Q: What does WC give for HfTiCu (I4mm) (remark: without LO-TO splitting)?
A: The top zone-centre optical mode is 243 1/cm.

Q: What does GGA-PBEsol give for ordered Ta0.5Nb0.5PtAu4 (No. 12)?
A: The frequency of the lowest Γ-point optical mode (negative values denote imaginary frequencies) is 34.81 1/cm.